Simulation summary

According to GGA-PBE, monoclinic tungsten diphosphide has a separation of the closest pair of atoms of 2.205 angstrom.

At the GGA-PBEsol level, Al2 Cu3 [C2/m, No. 12] shows a separation of the closest pair of atoms of 2.528 angstrom.

At the GGA-PBE level, Te4 Ti3 [C2/m, No. 12] shows a separation of the closest pair of atoms of 2.718 angstrom.

At the GGA-PBEsol level, ordered Sn<sub>0.4</sub>Ge<sub>0.6</sub>Se<sub>0.4</sub>Te<sub>0.6</sub> [Cm, No. 8] shows a separation of the closest pair of atoms of 2.566 angstrom.

At the GGA-PBEsol level, ordered In<sub>0.25</sub>Al<sub>0.75</sub>As [Cm, No. 8] shows a separation of the closest pair of atoms of 2.434 angstrom.

According to GGA-PBEsol, Al2 Cu1 Rh1 [C2/m, No. 12] has a separation of the closest pair of atoms of 2.553 angstrom.

According to r²SCAN, the (110) surface of FeMn [Pm-3m] (5.9 Å film) (remark: doubtful: two programs disagree under PBEsol) has a separation of the closest pair of atoms of 2.428 angstrom.

At the GGA-PBE level, Ni3 Sn4 [C2/m, No. 12] shows a separation of the closest pair of atoms of 2.555 angstrom.

According to GGA-PBEsol, O4 Ti1 V1 [Pc, No. 7] has a separation of the closest pair of atoms of 1.830 angstrom.

According to GGA-PBE, Mo1 Si6 W2 [C2/m, No. 12] has a separation of the closest pair of atoms of 2.600 angstrom.

At the GGA-PBE level, Al6 Ti1 W1 [C2/m, No. 12] shows a separation of the closest pair of atoms of 2.695 angstrom.

According to r²SCAN, ordered NbAs<sub>0.75</sub>P<sub>0.25</sub> [Cm, No. 8] has a separation of the closest pair of atoms of 2.544 angstrom.